With r²SCAN+rVV10 with HSE06 band edges, we obtain for hexagonal InN (11-20)/half-Heusler LiAlSi (110) a valence band discontinuity ΔEv (positive if higher in InN) of -1.22 eV and a conduction band discontinuity ΔEc (positive if higher in InN) of -1.00 eV.